Simulation summary

Within DFT-PBEsol, Fe3Sn in P63/mmc, #194 (uniaxial [1-100] strain of -0.5%) is found to have a mean transverse strain ε_trans of 0.149 %. Within SevenNet-0+D3(BJ) (machine-learned potential), ZrP2O6Cl2 in P-3m1, #164 is found to have an arithmetic mean of the Voigt and Reuss shear moduli of 27.78 GPa, an E_Hill of 65.89 GPa, an elastic tensor component C11 of 134.2 GPa, an elastic tensor component C12 of 51.14 GPa, an elastic tensor component C13 of 12.64 GPa and an elastic tensor component C33 of 21.62 GPa. Sc5HfAu4 in P4/mmm was studied in r2SCAN+rVV10, where its volume per atom equals 20 Å^3/atom. Within DFT-r2SCAN, Pb2GeTe4 in P21/m, #11 is found to have a ρ of 6.837 g/cm³, an average nearest-neighbor distance of 2.746 angstrom, a unit cell dimension a of 7.622 angstrom, a unit cell dimension b of 7.540 angstrom, a cell parameter along the c axis of 8.828 angstrom and a lattice parameter β (conventional cell) of 107.3 degrees.